Formula, Case, Theory, Height gained by the departing fragment at t = 176.72 fs [angstrom], Height gained by the departing fragment at t = 194.71 fs [angstrom], Height gained by the departing fragment at t = 223.99 fs [angstrom], Height gained by the departing fragment at t = 271.9 fs [angstrom]
"monoclinic HfO2 (-111) surface, originally unterminated, in which S replaces O at 5.3 per square nanometre", "recoil ejection of HfS3 from the surface, outward-normal kick to the whole HfS3 group incl. shared ligands, 3 Hf-O and 5 S-Hf bonds to the surface, Hf 1.44 Å below the highest atom, 1.31 nm² cell, 0 K, one trajectory, 17.5 eV recoil, departing fragment = kicked atoms plus ligands that stayed on them, minus any that broke away", r2SCAN molecular dynamics, 3.53, 4.18, 4.51, 5.02